DFT results

Formula  Space group  System  Functional  Remark  Result
ZrPtAl  #189  r2SCAN-optimized geometry  HSE06  -  Fermi velocity averaged over the Fermi surface 4.49 ×10⁵ m/s
HfO₂  #29  carbon interstitial migration, path: the lowest for long-range travel along one line, charge -2  PBEsol  not checked against measurements  migration barrier Em 1.04 eV
amorphous SiO2 with 4.1 OH per nm²  -  band of the rock of CH3 bonded to Si (the 2nd highest in wavenumber of 3 such; one mode per cell) at the reacting site before the step O-H* + O-SiMe2(NMe2)* → (O)2SiMe2* + HNMe2 (earlier: SiMe2(NMe2)2 binds at O-H and loses NMe2 as HNMe2), 1.5 nm² cell  r2SCAN+rVV10  such values missed their lab check in r2SCAN+rVV10; one small patch, and a learned potential made the glass  harmonic wavenumber 743 cm^-1; harmonic frequency of the deuterated isotopologue (D replacing H) 574 cm^-1
bare Mo(110)  -  reaction EtSH → C2H5S* + H* (EtSH = ethanethiol), 1.12 nm² cell, gas at 10 Pa  transition-state theory on r2SCAN+rVV10  this method missed its lab check on sticking probabilities; an upper limit; no saddle was found  log10 of the fraction of impinging molecules that react at 250 °C 0.0
amorphous In-Ga-Zn oxide (In:Ga:Zn = 4:2:3)  -  Zn atom (bonded to 3 O at 1.80 to 1.97 Å), defect-free, quenched sample 1  LAK on r2SCAN geometries  such values missed their lab check; a learned potential made the glass  QCC C_Q for Zn-67 52.1 MHz
dissociative electron attachment to gas-phase ZrCl₄ yielding Cl⁻ and ZrCl₃  -  -  PBE0-D3(BJ)//ωB97X-D3(BJ)  not checked against measurements  thermochemical threshold at 0 K 1.34 eV
Ba-doped SrZrO₃ perovskite (2 Ba replacing Sr per 8 f.u.)  -  single stress-free SQS, space group P21/m, pseudocubic axes a ≤ b ≤ c, single-domain response at 0 K and constant strain  LDA  the same calculation in r2SCAN+rVV10 missed its lab check  smallest eigenvalue of the static dielectric tensor 31.8; intermediate principal static relative permittivity 38.3; largest principal component of the total (electronic + ionic) static dielectric tensor 39.8
CH₃O adsorbed on the Ru(0001) surface with 1.3 preadsorbed EtCp ligands per nm²  -  periodic surface cell of 1.59 square nanometres  optB88-vdW//rev-vdW-DF2  the same calculation in rev-vdW-DF2 missed its lab check on clean surfaces; the clean surface's cell may differ in width  change in adsorbate binding energy from the clean surface (positive = weakened, negative = strengthened) 0.09 eV
gaseous AsF2  -  name: arsenic difluoride  ωB97M-V without VV10//ωB97X-D3(BJ)  -  permanent dipole moment 2.36 D
gas-phase reaction SnMe3(nPr) → SnHMe3 + propene  -  -  transition-state theory on PBE0-D3(BJ)  not checked against measurements  decadic logarithm of k∞ in s⁻¹ at a temperature of 200 °C -20.7; decadic logarithm of k∞ in s⁻¹ at a temperature of 300 °C -14.7; decadic logarithm of k∞ in s⁻¹ at a temperature of 400 °C -10.5
Rh  #225  migration of the rhodium vacancy, diffusion of the material's own atoms  PBEsol on r2SCAN geometries  not checked against measurements  3D migration barrier 2.09 eV
gaseous iodoethane (EtI)  -  C atom (bonded to 2 H, C and I), isolated molecule  HSE06 ΔSCF on r2SCAN+rVV10 geometries  -  C 1s ionization potential (IP, relative to vacuum, aligned to one experimental line) 291.66 eV; carbon 1s core-electron binding energy shift (ΔCEBE) from C bonded to 4 H in gaseous CH₄ 0.82 eV
gaseous Ru(Me-amd)  -  name: (N,N'-dimethylacetamidinato)ruthenium  r2SCAN-D4//ωB97X-D3(BJ)  a ground state's spin is unsure  electronic energy of the doublet relative to the quartet 0.03 eV
first transition state in the aqueous cleavage of the Si-H bond of Si(SiH3)(OH)2-H (a cluster model of silicon) by OH⁻  -  3 further explicit waters, etchant at 1 mol/L, associative path; at this point: Si-O forms  ωB97M-V/SMD//B3LYP-D4  -  Wiberg bond index (WBI) for the Si-H bond to the departing group 0.82; intrinsic atomic orbital (IAO) charge on the Si center 1.23 e; IAO charge on the leaving H -0.25 e; WBI(Si–O, forming) 0.17
SiHCH₃(a) → CH₃(a) + SiH(a) at the Si-terminated TaSi₂(101̄2) surface  -  -  r2SCAN+rVV10//rev-vdW-DF2  not checked against measurements; the surface itself rearranges  reaction energy for separately adsorbed reactants and products -0.01 eV
GaAs  F-43m  Cr on Ga's site at the Ga core of the 90° Shockley partial, Burgers vector 1/6⟨112⟩, line along ⟨110⟩, glide plane (111), core structure: glide set, with the double-period reconstruction, one defect per 16.0 Å of line  r2SCAN  -  shortest bond length of Cr at the dislocation core in the +1 charge state 2.5 angstrom; Löwdin charge on Cr at the dislocation core in charge state +1 0.89 e; Hirshfeld μ(Cr), core site, charge state +1 3.69 Bohr magnetons; distance r from the core center, most stable site, charge state +1 2.5 angstrom; Voronoi excess volume, before segregation, of its most favourable core site at charge +1 3.8 %
amorphous In-Zn oxide (In:Zn = 1:2)  -  O atom (bonded to 1 In and 3 Zn at 1.95 to 2.27 Å) (the lower in coupling of 2 such), defect-free, quenched sample 2  HSE06 on r2SCAN geometries  such values missed their lab check; a learned potential made the glass  electric quadrupole coupling constant C_Q of the O-17 nucleus -2.37 MHz
bare Cu(111)  -  C atom (bonded to 3 H and Al, and to Cu of the surface) of intact adsorbed AlMe3, coverage 1.14 per nm²  r2SCAN ΔSCF on r2SCAN+rVV10 geometries  not checked against measurements  C 1s core-level shift with respect to C bound to 3 H and Al in gaseous TMA, after addition of the adsorbate-free surface work function -1.17 eV; initial-state part of the C 1s shift (relative to C bonded to 3 H and Al in gaseous AlMe3, after adding the adsorbate-free surface's work function) 1.77 eV; final-state (screening) part of the C 1s shift (relative to C bonded to 3 H and Al in gaseous AlMe3, after adding the adsorbate-free surface's work function) -2.94 eV
aqueous [Cr(OH)(H2O)4]⁺  -  square pyramidal, quintet  ωB97M-V/SMD//B3LYP-D4 with no outer waters  -  Wiberg bond index (WBI) between Cr and the hydroxo ligand 0.50; minimum Cr–water Wiberg bond order 0.10; highest WBI among the Cr–H2O bonds 0.25
a-InGaZnO (In:Ga:Zn = 3:1:2)  -  O atom (bonded to 1 In, 2 Ga and 1 Zn; 3.11 Å from the defect) at an O vacancy holding one H (charge -1; as H on metal; the missing O was bonded to 2 In and 1 Ga; nearest metals In at 2.0 Å, In at 2.3 Å, Ga at 2.4 Å, Ga at 3.0 Å and Zn at 3.5 Å)  r2SCAN  such values missed their lab check; a learned potential made the glass; metals trap two of the electrons, and in HSE06 such forms are almost never as stable as charge +1  electric quadrupole coupling constant C_Q of the O-17 nucleus -2.65 MHz; asymmetry parameter η of the electric field gradient tensor 0.47
Nb₃Ru₅B₂  #127  r2SCAN-optimized geometry  r2SCAN  -  Sharvin conductance per unit area through the (001) plane 0.387 ×10¹⁵ S/m²; Sharvin conductance per unit area through the (100) plane 0.105 ×10¹⁵ S/m²; Sharvin conductance per unit area through the (110) plane 0.104 ×10¹⁵ S/m²; Sharvin conductance per unit area through the (101) plane 0.375 ×10¹⁵ S/m²; Sharvin conductance per unit area through the (111) plane 0.363 ×10¹⁵ S/m²
polar o-ZrO₂ with 6.25% of the cations replaced by Ce  -  (001) layer under equibiaxial strain of 0%, one Zr₃₀Ce₂O₆₄ special quasi-random cell, domain-wall-free polarization reversal through the tetragonal phase  HSE06 on r2SCAN+rVV10 geometries  -  calculated band-gap energy (at the transition state) 4.16 eV
amorphous Si3N4 with 4.3 NH2 and 4.3 NH per nm²  -  reaction [C4H8O]* + Mo(PhEt)2 → [C4H8O]Mo(PhEt)* + PhEt (Mo(PhEt)2 = bis(ethylbenzene)molybdenum) at a full inhibitor layer of butanal (bound by butanal → C4H8O*; 0.9 per nm²), 1.16 nm² cell, gas at 10 Pa  transition-state theory on ωB97M-V//r2SCAN+rVV10  not checked against measurements; crowded by its periodic images; from a constrained structure, not a true saddle; its edge-sharing tetrahedra may be unusually reactive; one patch of a glass that a learned potential made; the slab has a lower form; with estimated vibrations  log10 of the site-normalized net reaction rate in s⁻¹ at 150 °C, with competing channels neglected -18.2; log10 of the site-normalized net reaction rate in s⁻¹ at 250 °C, with competing channels neglected -15.0; log10 of the site-normalized net reaction rate in s⁻¹ at 350 °C, with competing channels neglected -13.1
NiSi₂  #225  freestanding 4.04 nm (111) film, 39 atomic planes, Si termination top and bottom, bulk-truncated d12(Si–Ni) = 0.78 Å, 300 K, I ∥ [101̄]  RPBE on rescaled r2SCAN geometries  not checked against measurements  ballistic conductance normalised to width 26.8 G₀/nm; ballistic Landauer conductance per cross-sectional area G/A 0.505 ×10¹⁵ S/m²; ratio of ballistic conductance per cross-sectional area to that of the bulk 0.849; conductivity normalised by its bulk value at the same constant τ 0.671
an O vacancy near the interface of amorphous ZrO2 on amorphous Al2O3  -  1.1 Å into the amorphous Al2O3 from interface 2, at a site bonded to 2 Al + 1 Zr  r2SCAN  one site in one model; shallow levels aren't counted; a lower structure may be missing  equilibrium charge state for EF = E_VBM of a-ZrO₂ 2 e; stable defect charge for the Fermi level at the bottom of the conduction band of amorphous ZrO₂ 0.00 e
amorphous phase of InGaZnO₄ (270 K/ps quench)  -  O atom (bonded to 2 In and 1 Zn; 2.67 Å from the defect) at interstitial H (charge -1; as H on metal; nearest metals Zn at 1.7 Å, In at 1.8 Å, Ga at 3.0 Å, Zn at 3.0 Å and Ga at 3.5 Å)  r2SCAN  not checked against measurements; a learned potential made the glass; usually not the lowest form at this charge; without the cell's charged background, about 0.2 eV higher per unit of positive charge; with the core hole its sign may differ  initial-state ΔBE(O 1s) vs. the O mean in the defect-free film -0.39 eV; ΔEB(O 1s, initial state) with respect to the same site in the defect-free cell -0.06 eV
strained Si₀.₅Ge₀.₅(001)-(2×1):H, lattice-matched in plane to Si (strain −2.0%)  -  reaction SiH4(g) + H* → SiH3* + H2(g) (exchange with a surface group; the molecule's Si atom gives one of its own H atoms to the leaving group, and takes the surface's) at a surface Si atom, 2.36 nm² simulation cell  ωB97M-V//r2SCAN+rVV10 with a CCSD(T) cluster correction  not checked against measurements; one random arrangement of the alloy  forward reaction barrier from the adsorbed state 2.61 eV; relative energy of the transition state (zero = separated reactants) 2.35 eV; ΔE‡_rev (adsorbed products) 2.54 eV; overall activation energy, largest rise from any state to a later one, with desorption included 2.61 eV
B on N's site beside a vacancy of N in free-standing monolayer h-BN  -  -  dielectric-dependent range-separated hybrid r2SCAN  the conduction band edge is a weakly bound state; such values missed their lab check  (+/0) charge transition level below the CBM 5.36 eV; (0/−) charge transition level below the CBM 2.39 eV
cubic CaF₂  -  nitrogen atom occupying a fluorine lattice site  r2SCAN with HSE06 band edges  the host's gap may be too narrow  (−/2−) charge transition level above the VBM 7.23 eV; (−/2−) charge transition level below the CBM 2.22 eV
4H-SiC  #186  iron interstitial, 4H polytype, charge 0, spin 1, about C3v symmetry, nucleus: C with 4 Si at 1.81 to 1.96 Å and 1 Fe at 2.05 Å, 2.05 Å from the atom with the most spin, mean of 3 alike  DD-PBE0 on HSE06 geometries  -  isotropic ¹³C hyperfine coupling constant -1.28 MHz; ¹³C anisotropic hyperfine parameter b (A∥ = a + 2b) 1.76 MHz; site spin magnetisation (Voronoi-cell integration) 0.014 electrons
(213̄3) TB in WC (WC type)  -  -  r2SCAN  not checked against measurements  W_sep (work of separation) 4.69 J m-2
gas-phase dissociative ionization e⁻ + acnac → CH3C(O)CHC(CH3)N + CH3⁺ + 2 e⁻  -  parent molecule: the neutral radical of the 4-methylamino-3-penten-2-onato ligand  ωB97M-V//ωB97X-D3(BJ)  not checked against measurements  thermochemical threshold at 0 K 12.80 eV